First-principles data

DFT (r2SCAN) run on V₂RuN (P6₃/mmc) finished: net magnetic moment = 0.00 μB per atom
r²SCAN+rVV10 run on BaMg₂P₂ (P3̄m1) finished: net magnetic moment = 0.00 μB per atom
DFT (r2SCAN) run on Zr(SeO₃)₂ (P2₁/c) finished: net magnetic moment = 0.00 μB per atom
r²SCAN+U run on Cr₅O₁₂ (Pbcn) finished: net magnetic moment = 0.00 μB per atom
r²SCAN+U run on MnAs₂O₆ (P3̄1m) finished: net magnetic moment = 0.00 μB per atom
DFT (r2SCAN) run on HfPdH (Cmcm) finished: net magnetic moment = 0.00 μB per atom
DFT (r2SCAN) run on yttrium aluminum garnet (Y₃Al₅O₁₂) finished: net magnetic moment = 0.00 μB per atom
DFT (r2SCAN) run on Ba₂RhGe (R3m) (remark: the magnetic order is undecided) finished: net magnetic moment = 0.15 μB per atom
hybrid DFT (HSE06) run on clinopyroxene CaMnSi₂O₆ finished: net magnetic moment = 0.00 μB per atom
DFT (r2SCAN) run on AgAsSe (Pbcn) finished: net magnetic moment = 0.00 μB per atom
DFT (r2SCAN) run on AcIr₂ (Fd3̄m) finished: net magnetic moment = 0.00 μB per atom
DFT (r2SCAN) run on hexagonal Y₂O₂S finished: net magnetic moment = 0.00 μB per atom
hybrid DFT (HSE06) run on Ba₂SnS₄ (P2₁/c) finished: net magnetic moment = 0.00 μB per atom
DFT (r2SCAN) run on Mg₂InSbO₆ (R3) finished: net magnetic moment = 0.00 μB per atom
DFT (r2SCAN) run on Ti₅Te₄ (I4/m) finished: net magnetic moment = 0.00 μB per atom
DFT (r2SCAN) run on Al4B6O15 (R3) finished: net magnetic moment = 0.00 μB per atom
hybrid DFT (HSE06) run on Sr2P2S6 (P21/c) finished: net magnetic moment = 0.00 μB per atom
OFR2 run on Fe2TiGa (Fm-3m) finished: net magnetic moment = 0.22 μB per atom
r²SCAN+rVV10 run on EuHfF7 (P21/m) (remark: the magnetic order is undecided) finished: net magnetic moment = 0.67 μB per atom
DFT (r2SCAN) run on Co2As (Amm2) finished: net magnetic moment = 0.00 μB per atom
DFT (r2SCAN) run on wurtzite MgTe finished: net magnetic moment = 0.00 μB per atom
DFT (r2SCAN) run on Sc2TiN3 (C2/m) finished: net magnetic moment = 0.00 μB per atom
DFT (r2SCAN) run on Ni5Ge2 (P63cm) finished: net magnetic moment = 0.00 μB per atom
r²SCAN+rVV10 run on ordered Mg₀.₅Cd₀.₅Se (Pmn2₁) finished: net magnetic moment = 0.00 μB per atom
DFT (r2SCAN) run on W₃NiB₃ (Cmcm) finished: net magnetic moment = 0.00 μB per atom
r²SCAN+rVV10 run on Mg3ZnS4 (Pmn21) finished: net magnetic moment = 0.00 μB per atom
DFT (r2SCAN) run on Sr2NiWO6 (P21/c) finished: net magnetic moment = 0.00 μB per atom
DFT-PBEsol run on NiAs-type TiS finished: net magnetic moment = 0.00 μB per atom
DFT (r2SCAN) run on CoCu₈ (I4/mmm) finished: net magnetic moment = 0.00 μB per atom
DFT (r2SCAN) run on A15 V₃Pd finished: net magnetic moment = 0.00 μB per atom
DFT (r2SCAN) run on LaAc₃ (P6₃/mmc) (remark: the magnetic order is undecided) finished: net magnetic moment = 0.36 μB per atom
DFT (r2SCAN) run on Zr2MoCd (Fm-3m) finished: net magnetic moment = 0.00 μB per atom